Computed values

r2SCAN on HSE06 geometries run on gallium nitride, (Mn(Ga)–Be(i)) defect complex, charge +1, spin 5/2, about Cs symmetry, nucleus: Mn with 4 N at 1.97 to 2.18 Å and 1 Be at 2.28 Å, part of the defect and with the most spin (remark: transition-metal guests' couplings missed their lab check; the orbital term is left out, and may be large) finished: ⁵⁵Mn isotropic hyperfine coupling constant = -16.3 MHz, dipolar part T of the ⁵⁵Mn hyperfine interaction (A∥ = a_iso + 2T) = -1.96 MHz